Q: What does HSE06 give for AlIn2O6Sc (space group R3, #146)?
A: The electronic permittivity is 3.92, the refractive index is 1.98, the birefringence is 0.059, the reflectance below the gap is 0.108 and the electronic polarisability is 13.2 Å³ per formula unit.

Task: estimate the r2SCAN and HSE06 result for BEu2IN2 (space group P2_1/m, #11).
Answer: electronic permittivity 4.29, ionic permittivity 4.27, refractive index 2.07, birefringence 0.040, reflectance below the gap 0.122 and electronic polarisability 17.1 Å³ per formula unit

Q: What does r2SCAN give for CdKN3O6 (space group R3, #146)?
A: The electronic permittivity is 2.72, the ionic permittivity is 4.75, the refractive index is 1.65, the birefringence is 0.001, the reflectance below the gap is 0.060 and the electronic polarisability is 13.0 Å³ per formula unit.

Q: What does HSE06 give for CaCuMgF6 (space group P-31c)?
A: The electronic permittivity is 2.08, the refractive index is 1.44, the birefringence is 0.020, the reflectance below the gap is 0.033 and the electronic polarisability is 7.20 Å³ per formula unit.